Simulation summary

| formula | space group | system | theory | computed lowest direct bandgap [eV] |
|---|---|---|---|---|
| CuCoTiO4 | Imma | -1.5% biaxial strain in the (001) plane | DFT (r2SCAN) | 0.720 |